Relaxed structures from a DFT study of the aqueous cleavage of the Si-N bond of Si(OSiH3)(NH2)2-NHSiH3 (a cluster model of silicon oxynitride) by two HF; 3 further explicit waters, its parts already together

They can include metastable forms and fragments. Learned potentials proposed many of the starting structures.

The reactants' complex (2 F, 19 H, 3 N, 4 O and 3 Si atoms, singlet), relaxed in B3LYP-D4 in a continuum of water:
31
pbc="F F F"
N 1.781 -1.328 0.52
Si 0.799 -0.409 -0.522
N 0.897 1.271 0.174
O 1.266 -0.211 -2.059
Si 2.257 -0.417 -3.359
N -0.803 -0.934 -0.549
Si -1.852 -1.077 -1.929
F -2.231 -0.975 2.047
F -2.29 1.317 2.116
O 0.31 -1.448 3.064
O 0.333 1.362 2.942
O -1.623 2.481 -0.215
H 2.69 -0.955 0.799
H 1.867 -2.328 0.329
H 0.825 1.287 1.224
H 1.756 1.774 -0.082
H 3.292 -1.428 -3.04
H 2.897 0.88 -3.68
H 1.435 -0.873 -4.502
H -1.256 -1.102 0.357
H -1.373 -2.119 -2.871
H -3.192 -1.453 -1.421
H -1.95 0.197 -2.685
H 0.08 1.847 -0.141
H -2.28 0.123 2.078
H -0.618 -1.409 2.752
H 0.838 -1.484 2.235
H -0.623 1.472 2.744
H 0.412 0.402 3.143
H -1.705 3.44 -0.107
H -1.937 2.097 0.639

The products' complex (2 F, 19 H, 3 N, 4 O and 3 Si atoms, singlet), relaxed in B3LYP-D4 in a continuum of water:
31
pbc="F F F"
N -1.214 2.833 -0.205
Si -0.612 1.129 0.524
N -0.086 -0.527 1.356
O 0.989 1.42 -0.056
Si 2.323 2.099 0.586
N 2.131 -1.922 -0.134
Si 1.869 -2.084 -1.843
F -0.266 1.942 1.997
F -2.213 0.889 1.103
O -3.485 -1.576 1.438
O -2.141 -2.163 -0.936
O -1.064 0.308 -0.943
H -0.793 3.021 -1.119
H -2.229 2.856 -0.334
H 0.649 -1.02 0.808
H -3.161 -0.656 1.468
H 2.131 3.541 0.898
H 3.42 1.988 -0.411
H 2.764 1.411 1.83
H 2.884 -1.293 0.153
H 0.785 -3.074 -2.038
H 1.459 -0.764 -2.383
H 3.06 -2.535 -2.617
H 0.291 -0.381 2.296
H -2.707 -2.238 -1.718
H -0.973 3.622 0.402
H -3.088 -1.908 0.6
H 2.233 -2.795 0.387
H -0.871 -1.178 1.455
H -0.338 0.303 -1.582
H -1.75 -1.249 -0.983

An intermediate (2 F, 19 H, 3 N, 4 O and 3 Si atoms, singlet), relaxed in B3LYP-D4 in a continuum of water:
31
pbc="F F F"
N 0.27 1.156 -0.491
Si -0.319 0.227 0.989
N 0.499 -1.36 0.211
O 0.821 0.162 2.187
Si 1.196 1.082 3.505
N -1.856 -0.528 1.002
Si -3.354 0.17 1.536
F -0.701 0.323 -2.805
F -1 1.681 1.595
O 2.826 -0.026 -1.144
O -1.136 -2.125 -2.097
O 1.703 -0.215 -3.624
H 0.118 2.164 -0.397
H 1.284 1.001 -0.654
H -0.006 -1.726 -0.619
H 3.702 0.386 -1.147
H 0.056 1.146 4.45
H 1.58 2.456 3.099
H 2.348 0.43 4.171
H -1.931 -1.486 0.665
H -3.327 0.574 2.964
H -4.389 -0.883 1.371
H -3.761 1.35 0.733
H 1.473 -1.191 -0.076
H -1.008 -1.195 -2.438
H -0.196 0.849 -1.398
H 2.548 -0.085 -2.094
H -0.708 -2.696 -2.751
H 0.526 -2.119 0.899
H 0.766 0.025 -3.371
H 1.975 0.451 -4.272

An intermediate (2 F, 19 H, 3 N, 4 O and 3 Si atoms, singlet), relaxed in B3LYP-D4 in a continuum of water:
31
pbc="F F F"
N -1.449 -0.937 -1
Si 0.035 -1.001 0.234
N 1.644 -0.935 1.358
O -0.964 -0.69 1.585
Si -1.691 -1.526 2.783
N 0.221 0.949 0.041
Si -0.516 1.977 1.32
F -1.169 1.497 -2.191
F 1.076 -1.135 -1.128
O 2.756 0.734 -2.384
O -0.086 -2.704 0.413
O 0.78 2.194 -3.692
H -1.398 -1.721 -1.656
H -1.487 -0.064 -1.57
H 1.802 -1.857 1.775
H 2.223 0.044 -1.949
H -0.711 -2.313 3.577
H -2.729 -2.452 2.261
H -2.345 -0.543 3.683
H 1.209 1.199 -0.091
H -0.146 3.37 0.965
H 0.069 1.656 2.635
H -1.983 1.847 1.274
H 1.583 -0.276 2.14
H -0.012 1.956 -3.12
H -2.345 -1.026 -0.512
H 2.089 1.285 -2.858
H 0.394 -3.211 -0.256
H 2.494 -0.702 0.836
H 0.883 3.153 -3.602
H -0.229 1.234 -0.869

An intermediate (2 F, 19 H, 3 N, 4 O and 3 Si atoms, singlet), relaxed in B3LYP-D4 in a continuum of water:
31
pbc="F F F"
N -0.636 2.042 -0.262
Si 0.068 0.205 -0.167
N 0.981 -1.52 -0.107
O -0.054 0.245 1.553
Si 0.816 0.74 2.832
N -1.545 -0.516 -0.311
Si -2.555 -0.942 1.003
F -0.788 -1.166 -3.528
F 1.666 0.928 -0.097
O -0.216 -3.411 -2.109
O 0.261 0.236 -1.955
O 2.712 3.42 0.376
H -1.319 2.201 0.483
H 0.076 2.773 -0.174
H 0.841 -1.967 0.803
H 0.421 -3.956 -2.594
H 1.103 2.2 2.781
H 2.116 0.021 2.934
H 0.036 0.463 4.066
H -1.9 -0.747 -1.235
H -1.981 -1.958 1.93
H -3.798 -1.539 0.434
H -2.983 0.206 1.851
H 0.62 -2.18 -0.815
H -0.303 -0.511 -2.811
H -1.121 2.204 -1.148
H -0.448 -2.682 -2.725
H 1.13 0.527 -2.265
H 1.993 -1.445 -0.243
H 2.362 2.522 0.207
H 2.445 3.608 1.288

An intermediate (2 F, 19 H, 3 N, 4 O and 3 Si atoms, singlet), relaxed in B3LYP-D4 in a continuum of water:
31
pbc="F F F"
N -1.414 0.439 -1.349
Si -0.907 -0.691 -0.103
N -1.159 0.722 1.258
O -2.076 -1.566 0.714
Si -2.741 -3.054 0.508
N 0.751 -0.844 0.353
Si 1.93 -1.848 -0.404
F -0.715 -1.927 -1.302
F 1.931 2.993 -1.449
O 1.985 1.015 2.552
O 0.768 2.949 0.99
O 0.762 1.327 -2.688
H -0.046 0.992 -2.156
H -1.94 1.269 -1.076
H -0.571 1.559 1.115
H 1.636 1.767 2.021
H -3.463 -3.158 -0.785
H -1.717 -4.126 0.578
H -3.714 -3.255 1.61
H 1.119 -0.258 1.106
H 2.13 -1.536 -1.846
H 3.222 -1.597 0.29
H 1.642 -3.302 -0.302
H -0.94 0.367 2.193
H 1.201 3.042 0.113
H -1.886 0.009 -2.145
H 0.649 3.85 1.326
H 2.943 1.03 2.405
H -2.133 1.035 1.297
H 1.327 0.551 -2.832
H 1.429 2.248 -1.994

An intermediate (2 F, 19 H, 3 N, 4 O and 3 Si atoms, singlet), relaxed in B3LYP-D4 in a continuum of water:
31
pbc="F F F"
N -0.121 1.815 0.326
Si 0.158 -0.059 0.776
N 0.221 -2.001 1.04
O 1.615 -0.068 -0.121
Si 2.36 -0.686 -1.426
N 1.004 0.283 2.294
Si 2.699 0.417 2.488
F -0.94 1.408 -2.354
F -1.374 -0.071 1.52
O -3.381 -1.006 -0.826
O -0.761 -0.49 -0.832
O -3.529 1.411 -2.088
H -0.42 1.968 -0.652
H -0.826 2.242 0.933
H -0.092 -2.551 0.234
H -3.623 -1.724 -1.429
H 3.819 -0.438 -1.297
H 1.887 -0.056 -2.686
H 2.141 -2.155 -1.533
H 0.437 0.378 3.133
H 3.316 1.544 1.732
H 3.457 -0.808 2.104
H 2.976 0.662 3.932
H 1.171 -2.311 1.261
H -1.715 -0.776 -0.735
H 0.746 2.341 0.464
H -3.571 -0.17 -1.325
H -0.795 0.269 -1.544
H -0.366 -2.276 1.833
H -3.948 1.436 -2.961
H -2.547 1.469 -2.261

An intermediate (2 F, 19 H, 3 N, 4 O and 3 Si atoms, singlet), relaxed in B3LYP-D4 in a continuum of water:
31
pbc="F F F"
N 0.902 -1.682 -0.241
Si -0.387 -0.585 0.721
N -1.872 0.272 1.683
O 0.719 -0.288 2.011
Si 1.057 -0.938 3.464
N 0.105 0.972 -0.05
Si 0.981 2.184 0.814
F -0.907 -2.055 1.455
F -1.503 -0.904 -0.565
O 0.146 0.22 -4.383
O 1.91 0.395 -2.213
O -2.112 0.434 -2.844
H 1.647 -2.017 0.375
H 0.457 -2.512 -0.641
H -2.404 -0.392 2.252
H -0.705 0.254 -3.88
H 1.609 -2.315 3.346
H -0.143 -0.994 4.342
H 2.078 -0.086 4.126
H -0.566 1.351 -0.718
H 2.403 1.821 1.035
H 0.403 2.578 2.13
H 0.972 3.413 -0.031
H -2.536 0.711 1.039
H 1.331 0.324 -3.006
H 1.358 -1.18 -1.015
H 1.3 0.687 -1.492
H 0.158 -0.656 -4.798
H -1.545 1.009 2.315
H -1.94 -0.069 -2.019
H -2.921 0.049 -3.214

An intermediate (2 F, 19 H, 3 N, 4 O and 3 Si atoms, singlet), relaxed in B3LYP-D4 in a continuum of water:
31
pbc="F F F"
N 0.615 1.762 -1.382
Si -0.12 -0.066 -1.106
N -0.91 -1.656 -0.762
O 1.497 -0.674 -1.118
Si 2.513 -1.303 -2.223
N 0.149 0.292 0.824
Si 1.767 -0.103 1.502
F -0.272 -0.14 -2.808
F -1.642 0.739 -0.99
O -2.077 -1.79 1.669
O -3.156 0.774 1.319
O -1.243 2.706 1.938
H 0.095 2.493 -0.886
H 0.57 2 -2.376
H -1.609 -1.833 0.76
H -1.487 -2.229 2.298
H 3.751 -1.727 -1.519
H 1.932 -2.491 -2.904
H 2.887 -0.309 -3.265
H -0.125 1.254 1.092
H 2.015 -1.552 1.42
H 1.692 0.28 2.936
H 2.802 0.725 0.857
H -1.733 -1.8 -1.349
H -2.848 -0.101 1.644
H 1.597 1.85 -1.108
H -2.776 0.804 0.418
H -0.551 -0.281 1.314
H -0.291 -2.447 -0.946
H -1.059 2.765 2.888
H -1.984 2.06 1.861
